DFT results

Q: What does r2SCAN+rVV10 give for the etch step (*Si)SiF3 + HF(g) + H2O(g) → *SiH + H2O(g) + SiF4(g) (HF breaking the last Si-Si back bond, with H2O as the proton's relay; once the site has reacted with 2 HF) on Si(110):H (1 H per top Si) (lateral cell size: 1.25 nm²) (remark: its k-points omit Γ, so the gap may be too wide)?
A: The pre-reaction highest occupied energy level of the slab with respect to vacuum is -5.54 eV and the energy of the lowest unoccupied state of the initial slab, referenced to vacuum is -3.48 eV.